| compound | symmetry | case | functional | out-of-plane strain ε_⊥ for the (001) orientation [%] |
|---|---|---|---|---|
| LaYPt4Ga4 | P4mm | +1% biaxial strain in the (001) plane | DFT-PBEsol | -1.390 |
| ZnGeSn2N4 | I-4 | -1.6% biaxial strain in the (001) plane | DFT-PBEsol | 2.244 |
| ZrNbN2 | P4/mmm | +0.5% biaxial strain in the (001) plane | DFT-PBEsol | -0.237 |
| In2Ga5N7 | I-4m2 | +0.8% biaxial strain in the (001) plane | DFT-PBEsol | -0.918 |